DFT results

compound & system & method & remark & size of the quadrupole coupling C_Q of ²H (mean over 32 sites) [MHz] & size of the quadrupole coupling C_Q of ²H (lowest of 32 sites) [MHz] & size of the quadrupole coupling C_Q of ²H (highest of 32 sites) [MHz] & scatter (1σ) of the size of the quadrupole coupling C_Q of ²H (over 32 sites) [MHz] & size of the quadrupole coupling C_Q of ²H (mean over the 3 sites where its O is bonded to 2 Ga and 1 Zn) [MHz] & size of the quadrupole coupling C_Q of ²H (mean over the 4 sites where its O is bonded to 2 In) [MHz] \\
\hline
a-InGaZnO4 (cooling rate 270 K/ps) & hydroxyl's H at interstitial H (charge -1; with two electrons trapped on metals) & HSE06 on r2SCAN geometries & such values missed their lab check, which had only other elements; a learned potential made the glass; some sites may ionize in a larger cell; some sites aren't minima in HSE06; most sites include a lasting rearrangement of the glass; most sites are probably less stable than at charge +1 & 0.248 & 0.105 & 0.319 & 0.053 & 0.238 & 0.230 \\